DFT results

α-cristobalite SiO2(101) surface with 4.9 single silanol groups per nm², band of the C-C stretch of CH3 bonded to C (mixed with the wag of CH2 bonded to C and Si; one mode per cell) at the reacting site after the step O-H* + Si(nPr)Cl3 → O-Si(nPr)Cl2* + HCl, in-plane cell area of 1.6 nm² by rev-vdW-DF2 (remark: not checked against measurements; the product may have lower forms) => per-cell infrared absorption intensity for light polarized normal to the surface 0.1 km/mol
clean Si(111)-2×2 with adatoms, band of the bend of SiH bonded to four Si (2 modes per cell) at the reacting site after the step SiH4(g) → SiH3* + H* (at an adatom and the nearest rest atom (bare Si and bare Si)), in-plane cell area of 1.5 nm² by DFT (PBEsol) (remark: not checked against measurements; the product may have lower forms; rough, from few k-points) => sum of the two in-plane components of the infrared intensity per cell 650 km/mol